DFT results

Formula, Space group, Case, Method, Remark, Integrated spin magnetization in the atom's Voronoi volume [electrons]
diamond cubic Si, "Fd-3m, #227", "Si interstitial (Si_i), charge +1, spin 1/2, about C3v symmetry, nucleus: Si with 4 Si at 2.38 to 2.39 Å, 2.79 Å from the atom with the most spin", PBEsol on HSE06 geometries, this charge is never the stable one, 0.014